DFT-r2SCAN run on CaHg3F8 [Pm-3m, no. 221] finished: bulk modulus B = 102 GPa
PET-OMAD-S (machine-learned potential) run on InGa2Al3P6 [Pmm2] finished: bulk modulus B = 78 GPa